P42/mnm MgF2(100) on Fm-3m BaSe(100) was studied in r2SCAN+rVV10 with HSE06 band edges, where its valence-band offset (MgF2 minus BaSe) equals -5.17 eV and its conduction-band offset (MgF2 minus BaSe) equals 1.79 eV.

Within r2SCAN+rVV10, cubic Bi12GeO20(110) on an orthorhombic YAlO3(100) substrate is found to have a separation work of 1.17 J/m^2, a shortest film–substrate distance of 1.88 Å and an interfacial dipole energy of -0.707 eV.

calcium trifluoromethanesulfonate in R-3, no. 148 was studied in an optimally tuned hybrid, where its calculated VBM–CBM gap equals 11.61 eV.

monoclinic ScTaO4(010) with a tetragonal Ca2ZnN2(001) overlayer was studied in r2SCAN+rVV10 with HSE06 band edges, where its valence-band offset (Ca2ZnN2 minus ScTaO4) equals 3.74 eV and its conduction-band offset (Ca2ZnN2 minus ScTaO4) equals -0.449 eV.